First-principles data

YMnNi (C2/m) | DFT-r2SCAN | density ρ: 6.01 g/cm3 | energy of cohesion: 4.27 eV per atom | electronic density of states at the Fermi level N(E<sub>F</sub>): 0.71 per eV per atom
ordered Hf<sub>0.5</sub>Zr<sub>0.5</sub>O<sub>2</sub> (I4<sub>1</sub>/a, no. 88) | DFT-PBE | density ρ: 8.05 g/cm3 | energy relative to the most stable decomposition products: 47 meV atom⁻¹ | energy of cohesion: 7.58 eV per atom
Ac<sub>5</sub>SbSe<sub>4</sub> (I4/mmm, no. 139) | r²SCAN+rVV10 | density ρ: 7.98 g/cm3 | energy relative to the most stable decomposition products: 22 meV atom⁻¹ | energy of cohesion: 5.30 eV per atom | electronic density of states at the Fermi level N(E<sub>F</sub>): 0.47 per eV per atom
Cs3CoO3I (P21) | r²SCAN+U+rVV10 | density ρ: 3.98 g/cm3
ZrCu<sub>2</sub>Be<sub>3</sub> (P6/mmm, no. 191) | DFT-r2SCAN | density ρ: 5.81 g/cm3 | energy relative to the most stable decomposition products: -9 meV atom⁻¹ | energy of cohesion: 4.40 eV per atom | electronic density of states at the Fermi level N(E<sub>F</sub>): 0.30 per eV per atom
LaAuAs<sub>2</sub> (P4/nmm, no. 129) | DFT-r2SCAN | density ρ: 8.94 g/cm3 | energy relative to the most stable decomposition products: 32 meV atom⁻¹ | energy of cohesion: 4.18 eV per atom | electronic density of states at the Fermi level N(E<sub>F</sub>): 0.23 per eV per atom
Pd<sub>3</sub>Se<sub>2</sub>S<sub>4</sub> (P-1, no. 2) | DFT-r2SCAN | density ρ: 4.95 g/cm3 | energy relative to the most stable decomposition products: 20 meV atom⁻¹ | energy of cohesion: 3.56 eV per atom
W<sub>2</sub>CoP<sub>2</sub> (P-4m2, no. 115) | DFT-r2SCAN | density ρ: 12.05 g/cm3 | energy relative to the most stable decomposition products: 65 meV atom⁻¹ | energy of cohesion: 5.81 eV per atom | electronic density of states at the Fermi level N(E<sub>F</sub>): 0.24 per eV per atom
Mn<sub>3</sub>V<sub>3</sub>O<sub>8</sub> (C2/m, no. 12) | DFT-r2SCAN | density ρ: 4.83 g/cm3 | energy of cohesion: 5.69 eV per atom
ThUB<sub>8</sub> (Cmmm, no. 65) | DFT-PBE | density ρ: 8.93 g/cm3 | energy of cohesion: 6.81 eV per atom | electronic density of states at the Fermi level N(E<sub>F</sub>): 0.59 per eV per atom
Si(NH<sub>3</sub>)H<sub>4</sub> (Cm, no. 8) | r²SCAN+rVV10 | density ρ: 0.80 g/cm3 | energy relative to the most stable decomposition products: 129 meV atom⁻¹ | energy of cohesion: 3.02 eV per atom
Ti6Co16Si7 (Fm-3m) | DFT-r2SCAN | density ρ: 6.97 g/cm3 | energy relative to the most stable decomposition products: 69 meV atom⁻¹ | energy of cohesion: 5.24 eV per atom | electronic density of states at the Fermi level N(E<sub>F</sub>): 0.51 per eV per atom
Lu<sub>2</sub>MgCu<sub>2</sub>Zn (Cmcm, no. 63) | DFT-r2SCAN | density ρ: 8.64 g/cm3 | energy relative to the most stable decomposition products: 97 meV atom⁻¹ | energy of cohesion: 3.45 eV per atom | electronic density of states at the Fermi level N(E<sub>F</sub>): 0.62 per eV per atom
LiZrPb (P6<sub>3</sub>/mmc, no. 194) | DFT-r2SCAN | density ρ: 8.34 g/cm3 | energy relative to the most stable decomposition products: 27 meV atom⁻¹ | energy of cohesion: 3.72 eV per atom | electronic density of states at the Fermi level N(E<sub>F</sub>): 0.38 per eV per atom
Ba<sub>5</sub>(O<sub>2</sub>)<sub>4</sub>(OH)<sub>2</sub> (P1, no. 1) | DFT-r2SCAN | density ρ: 5.28 g/cm3 | energy of cohesion: 4.55 eV per atom
Sc2ZrAs2 (P4/mbm) | DFT-r2SCAN | density ρ: 5.59 g/cm3 | energy relative to the most stable decomposition products: 83 meV atom⁻¹ | energy of cohesion: 5.12 eV per atom | electronic density of states at the Fermi level N(E<sub>F</sub>): 0.50 per eV per atom
KBaBiWO<sub>6</sub> (F-43m, no. 216) | DFT-r2SCAN | density ρ: 7.22 g/cm3 | energy relative to the most stable decomposition products: 56 meV atom⁻¹ | energy of cohesion: 5.30 eV per atom
As<sub>2</sub>Te<sub>2</sub>Se (Cm, no. 8) | DFT-r2SCAN | density ρ: 4.45 g/cm3 | energy relative to the most stable decomposition products: 40 meV atom⁻¹ | energy of cohesion: 2.57 eV per atom
Rh<sub>2</sub>TiGa (Fm-3m, no. 225) | DFT-r2SCAN | density ρ: 9.56 g/cm3 | energy of cohesion: 5.52 eV per atom | electronic density of states at the Fermi level N(E<sub>F</sub>): 0.73 per eV per atom
YbNi2Ge2 (I4/mmm) | DFT-r2SCAN | density ρ: 9.09 g/cm3 | energy relative to the most stable decomposition products: -54 meV atom⁻¹ | energy of cohesion: 4.45 eV per atom | electronic density of states at the Fermi level N(E<sub>F</sub>): 0.87 per eV per atom
Li4Ti3Cl8 (R3m) | DFT-r2SCAN | density ρ: 2.82 g/cm3 | energy relative to the most stable decomposition products: 181 meV atom⁻¹ | energy of cohesion: 3.70 eV per atom
KBa<sub>2</sub>IO<sub>6</sub> (P2<sub>1</sub>/c, no. 14) | DFT-PBE | density ρ: 5.22 g/cm3 | energy relative to the most stable decomposition products: -33 meV atom⁻¹ | energy of cohesion: 4.20 eV per atom
CoV2O6 (C2/m) | r²SCAN+U | density ρ: 1.86 g/cm3
Tl<sub>2</sub>Ba<sub>3</sub>Se<sub>4</sub> (P-3m1, no. 164) | r²SCAN+rVV10 | density ρ: 6.08 g/cm3 | energy of cohesion: 4.20 eV per atom
SrMo<sub>2</sub>As<sub>2</sub> (I4/mmm, no. 139) | DFT-r2SCAN | density ρ: 6.76 g/cm3 | energy relative to the most stable decomposition products: 91 meV atom⁻¹ | energy of cohesion: 4.33 eV per atom | electronic density of states at the Fermi level N(E<sub>F</sub>): 0.62 per eV per atom
Tl2Cr2O7 (I41/a) | r²SCAN+U | density ρ: 8.37 g/cm3 | energy relative to the most stable decomposition products: 78 meV atom⁻¹ | electronic density of states at the Fermi level N(E<sub>F</sub>): 0.03 per eV per atom [experiment: Tl2Cr2O7 (P-1): density = 5.5 g/cm³]
GaGeSe (R-3m) | r²SCAN+rVV10 | density ρ: 5.09 g/cm3 | energy relative to the most stable decomposition products: 8 meV atom⁻¹ | energy of cohesion: 3.71 eV per atom
HfTaTc<sub>2</sub> (Fm-3m, no. 225) | DFT-r2SCAN | density ρ: 13.98 g/cm3 | energy relative to the most stable decomposition products: 6 meV atom⁻¹ | energy of cohesion: 7.27 eV per atom | electronic density of states at the Fermi level N(E<sub>F</sub>): 0.78 per eV per atom
UPd2Si2 (I4/mmm) | DFT-r2SCAN | density ρ: 9.79 g/cm3 | energy relative to the most stable decomposition products: -69 meV atom⁻¹ | energy of cohesion: 5.34 eV per atom | electronic density of states at the Fermi level N(E<sub>F</sub>): 0.66 per eV per atom
TlLuO<sub>2</sub> (P6<sub>3</sub>/mmc, no. 194) | DFT-PBE | density ρ: 10.30 g/cm3 | energy relative to the most stable decomposition products: 95 meV atom⁻¹ | energy of cohesion: 5.42 eV per atom
Li<sub>4</sub>Ni<sub>3</sub>SnO<sub>8</sub> (C2/m, no. 12) | r²SCAN+U | density ρ: 5.15 g/cm3 | energy relative to the most stable decomposition products: 23 meV atom⁻¹
α-MoCl<sub>3</sub> (C2/m, no. 12) | r²SCAN+rVV10 | density ρ: 3.70 g/cm3 | energy relative to the most stable decomposition products: -88 meV atom⁻¹ | energy of cohesion: 3.75 eV per atom [experiment: density = 3.74 g/cm³ (α)]